Calculated properties

TlCrAsO₆ (space group C2) was studied in r2SCAN+U, where its volume equals 11.1 Å³ per atom.